Computed values

Formula; Symmetry; Functional; Remark; Alloy formation enthalpy from the R3m parent compounds MoS2 and MoSe2 [meV per atom]
MoSeS; Pm; PBE; doubtful: it includes the strain energy of another functional's geometry; -2.382